Calculated properties

- TiV2Fe (Immm, No. 71): RPA@r2SCAN ΔHf -0.15 eV per atom
- KMn2Br7 (Cmmm, No. 65): DFT (LDA) (remark: not the ground state; doubtful: it includes the strain energy of another functional's geometry) ΔHf -1.14 eV per atom
- Y2ScInN4 (C2/m, No. 12): DFT (PBEsol) ΔHf -1.39 eV per atom
- Y4Ag4Se3STe4 (Pm, No. 6): DFT (r2SCAN) ΔHf -1.28 eV per atom